Computed values

r2SCAN+rVV10 gives K$_2$Hg$_2$CdSe$_4$ [C2/m] an energy above hull of 45 meV/atom, a cohesive energy of 2.47 eV/atom, a density of 6.03 g/cm³ and a formation energy with spin-orbit coupling of -0.762 eV/atom.
r2SCAN+rVV10 predicts that In$_4$SiS$_4$ [Cc] has a bulk modulus of 24 GPa.